First-principles data

- Zr3W2AlC2 (P3m1): LDA (remark: doubtful: it includes the strain energy of another functional's geometry) E_f -0.24 eV per atom
- NbPtSe6Ti (No. 156): PET-OMat-S (machine-learned potential) (remark: doubtful: it includes the strain energy of another functional's geometry) E_f -0.75 eV per atom
- CuGaLaSc (No. 216): r2SCAN E_f -0.36 eV per atom
- Ta6Ag3Au (Amm2): PET-OMat-S (machine-learned potential) E_f 0.08 eV per atom
- AlHg2LiSe4 (No. 82): OFR2 E_f -0.68 eV per atom
- CdPb2SnTe4 (No. 166): rSCAN (remark: doubtful: it includes the strain energy of another functional's geometry) E_f -0.41 eV per atom
- Co2Ni5Pt (No. 139): vdW-DF-cx (remark: doubtful: it includes the strain energy of another functional's geometry) E_f 0.00 eV per atom
- AgCuZn4 (No. 123): r²SCAN+D3(BJ) E_f 0.14 eV per atom
- AlNi2Sc (No. 123): LDA (remark: doubtful: it includes the strain energy of another functional's geometry) E_f -0.56 eV per atom
- Sc2Ru3Ir (R-3m): optB86b-vdW (remark: doubtful: it includes the strain energy of another functional's geometry) E_f -0.46 eV per atom
- ordered GaTe0.25S0.75 (No. 156): PBEsol+D3(BJ) E_f -0.57 eV per atom
- MoN3Ta2 (No. 155): PET-MAD-S 1.6 (machine-learned potential) E_f -1.05 eV per atom
- CuLaYZn (No. 216): LDA E_f -0.19 eV per atom
- Cd5OS4 (I-4m2): SevenNet-l3i5 (machine-learned potential) E_f -0.69 eV per atom
- TiNb2Si2 (P4/mbm): HSE06 E_f -0.89 eV per atom
- Al5V2Zn (No. 65): MACE-MPA-0 (machine-learned potential) E_f -0.21 eV per atom
- AlCdInS4 (No. 82): PBEsol E_f -0.71 eV per atom
- NbSe4Ti (No. 10): r²SCAN+D3(BJ) E_f -1.12 eV per atom
- CsLi2Bi (Pmmn): rMS-RPBEl E_f -0.48 eV per atom
- AgLaPbSeTe2 (No. 63): r2SCAN E_f -1.02 eV per atom
- Heusler TiRu2Al (Fm-3m): r2SCAN E_f -0.84 eV per atom
- Ge4Pt4S3Te (No. 146): r2SCAN E_f -0.57 eV per atom
- Au2InMg3 (No. 123): MACE-MPA-0 (machine-learned potential) E_f -0.44 eV per atom
- Ca4PdPtAu2P4 (Imm2): r²SCAN-L E_f -1.01 eV per atom